{"formula": "CdSnO2", "sg": "P4mm", "case": "at 3 GPa", "xc": "rev-vdW-DF2", "lowest optical phonon frequency at Γ (imaginary shown as negative) [cm⁻¹]": 112.8}
{"formula": "Al5CuSe8", "sg": "F-43m, no. 216", "xc": "PBEsol", "lowest optical phonon frequency at Γ (imaginary shown as negative) [cm⁻¹]": 81.68}
{"formula": "NiCoRu", "sg": "I4mm, no. 107", "xc": "SevenNet-l3i5 (machine-learned potential)", "lowest optical phonon frequency at Γ (imaginary shown as negative) [cm⁻¹]": 137.4}
{"formula": "GeZr2O6", "sg": "C222, no. 21", "xc": "MACE-MPA-0 (machine-learned potential)", "lowest optical phonon frequency at Γ (imaginary shown as negative) [cm⁻¹]": -37.75}
{"formula": "CaSrNb2O6", "sg": "P4/mmm", "xc": "SevenNet-0 (machine-learned potential)", "lowest optical phonon frequency at Γ (imaginary shown as negative) [cm⁻¹]": -79.21}
{"formula": "ordered Sc0.5Al0.5N", "sg": "P4/mmm, no. 123", "xc": "LDA", "lowest optical phonon frequency at Γ (imaginary shown as negative) [cm⁻¹]": 196.6}
{"formula": "Zr5SnBa4O15", "sg": "Cmmm, no. 65", "xc": "MACE-MPA-0 (machine-learned potential)", "lowest optical phonon frequency at Γ (imaginary shown as negative) [cm⁻¹]": -156.3}
{"formula": "NiPt2Co6Fe5", "sg": "P4mm, no. 99", "xc": "PET-OMat-S (machine-learned potential)", "lowest optical phonon frequency at Γ (imaginary shown as negative) [cm⁻¹]": 47.97}